Calculated properties

According to TASK, an O vacancy near the interface of monoclinic-phase HfO₂(001) on an amorphous SiO₂ layer (0.2 Å into the monoclinic HfO2 from interface 1) (remark: one site in one model; one charge is only metastable; the defect moves or rebonds away from this site; the same calculation in HSE06 missed its lab check) has a defect level (+2/+1) measured from the valence band edge of monoclinic HfO₂ of 6.78 eV.